[optB88-vdW//rev-vdW-DF2] an adlayer of BH on Rh(100), 1.16 nm² cell: average formation energy per adsorbed species at 0.9 per square nanometre, relative to BH₃ and H₂ in the gas phase = -2.24 eV, average formation energy per adsorbed species at 2.6 per square nanometre, relative to BH₃ and H₂ in the gas phase = -2.20 eV, average formation energy per adsorbed species at 5.2 per square nanometre, relative to BH₃ and H₂ in the gas phase = -2.17 eV, average formation energy per adsorbed species at 7.7 per square nanometre, relative to BH₃ and H₂ in the gas phase = -2.12 eV, average formation energy per adsorbed species at 10.3 per square nanometre, relative to BH₃ and H₂ in the gas phase = -2.03 eV, average formation energy per adsorbed species at 13.8 per square nanometre, relative to BH₃ and H₂ in the gas phase = -1.95 eV
[rev-vdW-DF2] isolated Zn adatom on the bare TaC(100) surface (remark: the same calculation in r2SCAN+rVV10 missed its lab check on metal adatoms): ΔE_ads from the free atom (negative = exothermic) = -0.484 eV
[HSE06-D3(BJ)//r2SCAN+rVV10] α-quartz SiO₂(101̄0) with a vicinal silanol density of 7.6 nm⁻², etch step (*O)3SiF + HF(g) → (*O)2SiF2 + *OH (HF breaking the Si-O back bond, with a neighbouring group of the surface as the proton's relay), 1.31 nm² cell: computed band gap of the thin slab before the reaction step, including surface states = 7.42 eV, highest occupied level of the slab relative to the vacuum level before reaction = -9.28 eV, lowest unoccupied level of the slab relative to the vacuum level before reaction = -1.86 eV, computed band gap of the thin slab at the transition state, including surface states = 7.29 eV, computed band gap of the thin slab with adsorbed products, including surface states = 7.23 eV
[RPBE on rescaled r2SCAN geometries] WC [P6̄m2, No. 187], P in an interstitial position (Pᵢ), another low site, P next to 3 C, 1.68 Å from the nearest ideal C site (remark: not checked against measurements; the small cell strains the interstitial, raising its energy): E − E_ref (no ZPE, ref. = most stable site in r2SCAN, with P adjacent to 6 W + 9 C and host C moved off-lattice) = 0.46 eV
[ωB97X-V] transition state of the gas-phase ligand exchange WCl6 + Al(N(CH3)2)3 → W(N(CH3)2)Cl5 + Al(N(CH3)2)2Cl, singlet path, step 1 of 2: r_Al–Cl (bond formed during the reaction) = 2.54 angstrom, Mayer bond order of the Al–Cl bond formed in the reaction = 0.33
[r2SCAN+rVV10//rev-vdW-DF2] the reaction NbF5* → NbF4* + F* on Si-terminated NbSi2(10-12) precovered with 9.8 H per nm², 1.53 nm² cell (remark: the same calculation in rev-vdW-DF2 missed its lab check on clean surfaces' barriers; it may split as it lands; the layer rearranges into a higher form than its reference, and a lower one may exist): E_a from the adsorbed reactant = 0.39 eV
[r2SCAN+rVV10] otherwise H-covered Si(001)-2×1, with its top three layers of Ge, reaction B2H6(g) → BH3* + BH3(g) (dissociative adsorption) at the two atoms of one dimer (bare Ge and bare Ge), 2.36 nm² cell: product-state bond length of the newly formed B–Ge bond = 2.08 angstrom
[r2SCAN+rVV10//rev-vdW-DF2] cyclo[CCHCHCHCHCH] adsorbed on Si/Ti-terminated Ti5Si3(0001) (remark: the same calculation in rev-vdW-DF2 missed its lab check; run without spin, with rev-vdW-DF2's change with spin added; the program warned about an electronic state): reaction energy of formation from gaseous CH₄ and gaseous H₂ = 5.84 eV